Calculated properties

With r2SCAN+U, we obtain for NiP2TeO8 (space group P-1) an energy separation to the next valence band of the same spin of 0.06 eV.
With r2SCAN+rVV10, we obtain for Fr2RbScCl6 (space group Fm-3m) a DOS effective mass md* of the conduction band of 8.1 m_e, a 300 K effective density of conduction-band states NC of 5.8e+20 cm⁻³, a CB1–CB2 separation of 0.00 eV, an effective mass of a hole (m*h) of 3.8 m_e, a mh* (DOS) of 13 m_e and a NV (300 K) of 1.1e+21 cm⁻³.
Calculations on Y2Ni3AgGe4 (space group P-4m2) with r²SCAN yield an interband contribution to ε2 at 3 eV of 11 and an interband contribution to ε2 at 5 eV of 9.2.
Calculations on NiSn3F9 (space group Cc) with r2SCAN+U yield a D_calc of 4.58 g/cc.
With r2SCAN+rVV10, we obtain for Cs3Tl3CdBr8 (space group R-3m) an energy spacing of the two uppermost valence bands of 0.00 eV.
Calculations on Ti2Ni9Cu (space group P4/mmm) with r²SCAN yield an average Bader charge of Ti of 1.45 e, an average Bader charge of Ni of -0.33 e and an average Bader charge of Cu of 0.02 e.
Calculations on KPuBr6 (space group R-3) with r2SCAN+U yield an average Bader charge of K of 0.88 e, an average Bader charge of Pu of 2.07 e and an average Bader charge of Br of -0.49 e.
With r2SCAN+U, we obtain for SrFeNpO5 (space group C2/c) a NV (300 K) of 6.4e+20 cm⁻³, an energy separation to the next valence band of the same spin of 0.00 eV and an E_VBM − E_VBM(opposite spin) of 0.87 eV.
With r²SCAN, we obtain for MgPt4CuAl2 (space group R-3m) a magnesium electric field gradient (Vzz) of 0.10 ×10²¹ V/m², a magnesium electric field gradient (EFG) asymmetry parameter of 0.00, a magnitude of the Mg quadrupole coupling constant of 0.471 MHz, a Mg NQR frequency ν_NQR (highest line) of 0.141 MHz, a copper electric field gradient (Vzz) of -0.06 ×10²¹ V/m² and a copper electric field gradient (EFG) asymmetry parameter of 0.00.
With r²SCAN, we obtain for Sc4RhAu3 (space group Pmmm) an interband contribution to ε2 at 0.5 eV of 44, an interband contribution to ε2 at 0.75 eV of 17, an interband contribution to ε2 at 1 eV of 12, an interband contribution to ε2 at 1.25 eV of 8.6, an interband contribution to ε2 at 1.5 eV of 7.0 and an interband contribution to ε2 at 2 eV of 5.8.
With r²SCAN, we obtain for Tb4Ir7Ge6 (space group Im-3m) a germanium 4p occupation number per atom of 2.9 and a Ge 4p-band center vs. EF (occupied states) of -3.72 eV.
With r²SCAN, we obtain for MgPd3As (space group C2/m) a magnesium electric field gradient (Vzz) of 0.92 ×10²¹ V/m², a magnesium electric field gradient (EFG) asymmetry parameter of 0.56, a magnitude of the Mg quadrupole coupling constant of 4.41 MHz, a Mg NQR frequency ν_NQR (highest line) of 1.26 MHz, an arsenic electric field gradient (Vzz) of 1.81 ×10²¹ V/m² and an arsenic electric field gradient (EFG) asymmetry parameter of 0.21.